{"formula": "Si3C", "sg": "P-4m2", "case": "+1.2% biaxial strain in the (001) plane", "xc": "DFT (r2SCAN)", "density of states N(E) averaged over approximately EF ± 0.2 eV [states/eV per atom]": 0.065, "strain energy Es [meV/atom]": 3.150, "half-trace of the in-plane stress tensor (compression negative) [GPa]": 2.927}
{"formula": "calcium manganese sulfide (CaMnS3)", "sg": "P63mc, no. 186", "case": "in the SrMnS3 lattice", "xc": "DFT (LDA)", "remark": "doubtful", "density of states N(E) averaged over approximately EF ± 0.2 eV [states/eV per atom]": 0.195, "spin polarization ratio near the Fermi energy [%]": -23.82}
{"formula": "ScWAs2", "sg": "P-6m2", "case": "at 7.5 GPa", "xc": "DFT-PBE", "density of states N(E) averaged over approximately EF ± 0.2 eV [states/eV per atom]": 0.652}
{"formula": "Bi3Ga2SbTl2", "sg": "Pm, no. 6", "xc": "DFT-PBE", "density of states N(E) averaged over approximately EF ± 0.2 eV [states/eV per atom]": 0.480}
{"formula": "tantalum niobium sulfide (TaNbS5)", "sg": "Amm2, no. 38", "case": "pressurized to 3 GPa", "xc": "PW91", "density of states N(E) averaged over approximately EF ± 0.2 eV [states/eV per atom]": 0.564}
{"formula": "beta-SrSi2", "sg": "I41/amd", "case": "+2.4% uniaxial strain along [001], other dimensions held", "xc": "DFT-PBE", "density of states N(E) averaged over approximately EF ± 0.2 eV [states/eV per atom]": 0.312, "strain energy Es [meV/atom]": 5.486, "uniaxial stress (tension positive) [GPa]": 3.185}
{"formula": "BaCNa4S", "sg": "P-6m2, no. 187", "case": "in the Na4SrCS lattice", "xc": "PW91", "density of states N(E) averaged over approximately EF ± 0.2 eV [states/eV per atom]": 0.436}
{"formula": "lutetium lanthanum telluride (LuLaTe6)", "case": "atomically thin sheet, both in-plane lattice constants changed by -0.75%", "xc": "DFT-PBE", "remark": "doubtful", "density of states N(E) averaged over approximately EF ± 0.2 eV [states/eV per atom]": 0.238}